{"formula": "Zn2GeSiSb4", "sg": "I-42m", "xc": "r2SCAN meta-GGA", "average DOS within approximately ±0.2 eV of the Fermi level [states/eV per atom]": 0.065}
{"formula": "YbNi₄Au", "sg": "F4̄3m", "xc": "HSE06 hybrid DFT", "remark": "doubtful", "E_form [eV/atom]": -0.14}
{"formula": "SrZrAg₂Zn₂", "sg": "P3̄m1", "xc": "r2SCAN meta-GGA", "phonon-limited basal-plane resistivity at 300 K [μΩ cm]": 26.68, "phonon-induced electrical resistivity in the c direction at 300 K [μΩ cm]": 133.6, "electron-phonon coupling strength λ": 0.497, "average distance an electron travels between collisions at 300 K [nm]": 4.620}
{"formula": "PtZn", "sg": "P4/nmm", "xc": "WC", "remark": "doubtful: it includes the strain energy of another functional's geometry", "E_form [eV/atom]": -0.33}
{"formula": "Co₄HfNbSi₄", "sg": "Cmmm", "case": "lattice fixed to that of Co₄HfZrSi₄", "xc": "r2SCAN meta-GGA", "electron-phonon coupling strength λ": 0.264, "average distance an electron travels between collisions at 300 K [nm]": 7.451}
{"formula": "BaSeO₄ (barium selenate)", "sg": "I4₁/amd", "xc": "HISS+SOC", "calculated bandgap energy [eV]": 7.01}
{"formula": "Cs₂Cd₂SSe₂", "sg": "C2/m", "xc": "PET-OMAD-S (machine-learned potential)", "frequency of the lowest Γ-point optical mode (negative values denote imaginary frequencies) [1/cm]": 26.43}
{"formula": "Ti₂CuGe", "sg": "P4/mmm", "case": "lattice fixed to that of Ti₂CuSn", "xc": "HSE06 hybrid DFT", "remark": "without LO-TO splitting", "highest optical phonon frequency at Γ [1/cm]": 282}
{"formula": "Cu₄ZrS₄", "sg": "I4̄2m", "xc": "MACE-MPA-0 (machine-learned potential)", "arithmetic mean of the Voigt and Reuss shear moduli [GPa]": 35.66, "Young's modulus (Voigt–Reuss–Hill average) [GPa]": 91.27, "elastic modulus C11 [GPa]": 119.6, "elastic modulus C12 [GPa]": 42.40, "elastic modulus C13 [GPa]": 48.27, "elastic modulus C33 [GPa]": 104.7}
{"formula": "In₂Ga₂As₃Sb", "sg": "Cmm2", "xc": "PET-OMat-S (machine-learned potential)", "mean atomic volume [Å³ per atom]": 28.3}
{"formula": "Rh₂ZnGa", "sg": "P4/mmm", "xc": "r2SCAN meta-GGA", "mean atomic volume [Å³ per atom]": 13.4}
{"formula": "Ca3PbS4", "sg": "P4/mmm", "case": "at 4 GPa", "xc": "DFT (PBEsol)", "remark": "doubtful", "static k value": 18.8}